First-principles data

Ga2HfSe2S2 (#164); HSE; computed band gap 1.2 eV
Ni3Al4O9 (#12); HSE; computed band gap 4.6 eV